DFT results

α-germanium, Mg_Ge center, at the measured lattice, charge -1, spin 1/2, about Cs symmetry, nucleus: Ge with 4 Ge at 2.45 Å, 3.89 Å from the atom with the most spin by PBEsol on HSE06 geometries (remark: not fully relaxed; probably depends on the cell's size; sensitive to the k-mesh; the isotropic part lacks core polarization) → ⁷³Ge isotropic HF parameter a -2.59 MHz, ⁷³Ge dipolar hyperfine constant T (A∥ = a_iso + 2T) -1.35 MHz